DFT results

According to LAK on r2SCAN geometries, an O atom (bonded to 1 In, 1 Ga and 2 Zn; 2.87 Å from the defect) at an O vacancy (charge +2; the missing O was bonded to 2 In and 1 Ga; nearest metals Ga at 2.4 Å, In at 2.4 Å, In at 2.4 Å, Zn at 3.0 Å and In at 3.6 Å) in In-Ga-Zn oxide (amorphous, 1:2:1 metal atomic ratio) (remark: such values missed their lab check; a learned potential made the glass) has a quadrupole coupling C_Q of ¹⁷O of 3.55 MHz.
According to LAK on r2SCAN geometries, an O atom (bonded to 3 Ga; 3.22 Å from the defect) at an O vacancy (charge +2; the missing O was bonded to 2 In and 1 Ga; nearest metals In at 2.1 Å, In at 2.7 Å, Ga at 3.0 Å, Ga at 3.0 Å and Ga at 3.2 Å) in amorphous indium gallium oxide with an atomic In:Ga ratio of 1:1 (remark: such values missed their lab check; a learned potential made the glass; includes a lasting rearrangement of the glass) has a quadrupole coupling C_Q of ¹⁷O of 5.85 MHz.
At the HSE06 on r2SCAN geometries level, an O atom (bonded to 1 In and 3 Zn; to 3 Zn without the defect; 2.47 Å from the defect) at interstitial H (charge -1; as a hydroxyl; nearest metals In at 2.6 Å, Zn at 2.7 Å, In at 2.7 Å, Zn at 2.9 Å and Zn at 2.9 Å) in amorphous indium zinc oxide with an atomic In:Zn ratio of 1:3 (remark: such values missed their lab check; a learned potential made the glass; it may ionize in a larger cell; metals trap two of the electrons, and in HSE06 such forms are almost never as stable as charge +1; includes a lasting rearrangement of the glass) shows a quadrupole coupling C_Q of ¹⁷O of -2.48 MHz.
At the DFT-r2SCAN level, an O atom (bonded to 2 In and 1 Ga; 2.77 Å from the defect) at an O vacancy (charge +2; the missing O was bonded to 3 In and 1 Ga; nearest metals In at 2.4 Å, Ga at 2.5 Å, In at 2.5 Å, In at 2.6 Å and Ga at 3.3 Å) in amorphous indium gallium oxide with an atomic In:Ga ratio of 2:1 (remark: such values missed their lab check; a learned potential made the glass; includes a lasting rearrangement of the glass) shows a quadrupole coupling C_Q of ¹⁷O of 3.94 MHz and a field-gradient asymmetry η of 0.50.
According to DFT-r2SCAN, an O atom (bonded to 1 Ga and 3 Zn; 3.18 Å from the defect) at interstitial H (charge -1; as a hydroxyl; nearest metals Zn at 2.6 Å, Zn at 2.6 Å, Zn at 2.6 Å, Ga at 2.7 Å and Zn at 2.7 Å) in In-Ga-Zn oxide (amorphous, 1:3:6 metal atomic ratio) (remark: such values missed their lab check; a learned potential made the glass; metals trap two of the electrons, and in HSE06 such forms are almost never as stable as charge +1; includes a lasting rearrangement of the glass; the sign means little, as η is near 1) has a quadrupole coupling C_Q of ¹⁷O of 3.61 MHz and a field-gradient asymmetry η of 0.90.
At the LAK on r2SCAN geometries level, an O atom (bonded to 1 In, 2 Ga and 1 Zn at 1.85 to 2.22 Å) in amorphous In-Ga-Zn oxide (In:Ga:Zn = 2:3:1) (defect-free, quenched sample 7) (remark: such values missed their lab check; a learned potential made the glass) shows a quadrupole coupling C_Q of ¹⁷O of 2.39 MHz.
According to HSE06 on r2SCAN geometries, an O atom (bonded to 1 In, 1 Ga and 1 Zn; 3.27 Å from the defect) at interstitial H (charge -1; as a hydroxyl; nearest metals In at 2.7 Å, In at 2.7 Å, In at 2.7 Å, In at 2.8 Å and Ga at 3.1 Å) in In-Ga-Zn oxide (amorphous, 3:1:1 metal atomic ratio) (remark: such values missed their lab check; a learned potential made the glass; metals trap two of the electrons, and in HSE06 such forms are almost never as stable as charge +1; includes a lasting rearrangement of the glass) has a quadrupole coupling C_Q of ¹⁷O of 5.38 MHz.
At the LAK on r2SCAN geometries level, an O atom (bonded to 1 In and 3 Zn at 1.91 to 2.17 Å) in amorphous InGaZnO4 (cooled at 3 K/ps) (defect-free, quenched sample 6) (remark: such values missed their lab check; a learned potential made the glass) shows a quadrupole coupling C_Q of ¹⁷O of 1.42 MHz.
According to r2SCAN with semicore states, an O atom (bonded to 3 Ga at 1.84 to 1.99 Å) (the higher in coupling of 2 such) in glassy Ga₂O₃ (pristine structure from quench run 8) (remark: such values missed their lab check; a learned potential made the glass) has a quadrupole coupling C_Q of ¹⁷O of 5.90 MHz.
At the HSE06 on r2SCAN geometries level, an O atom (bonded to 1 Ga and 3 Zn; 3.19 Å from the defect) at interstitial H (charge +1; as a hydroxyl; nearest metals Zn at 2.4 Å, Zn at 2.5 Å, Zn at 2.5 Å, Ga at 3.0 Å and Zn at 3.0 Å) in amorphous gallium zinc oxide with an atomic Ga:Zn ratio of 1:1 (remark: such values missed their lab check; a learned potential made the glass) shows a quadrupole coupling C_Q of ¹⁷O of 1.42 MHz.
At the r2SCAN with semicore states level, an O atom (bonded to 1 In and 3 Zn at 1.99 to 2.18 Å) in amorphous indium zinc oxide with an atomic In:Zn ratio of 1:1 (pristine structure from quench run 6) (remark: such values missed their lab check; a learned potential made the glass) shows a quadrupole coupling C_Q of ¹⁷O of 3.33 MHz.
At the LAK on r2SCAN geometries level, an O atom (bonded to 3 Ga; 3.23 Å from the defect) at an O vacancy (charge 0; the missing O was bonded to 3 Ga; nearest metals Ga at 1.5 Å, Ga at 1.5 Å, Ga at 2.0 Å, Ga at 3.2 Å and Zn at 3.3 Å) in amorphous gallium zinc oxide with an atomic Ga:Zn ratio of 5:1 (remark: such values missed their lab check; a learned potential made the glass) shows a quadrupole coupling C_Q of ¹⁷O of 4.47 MHz.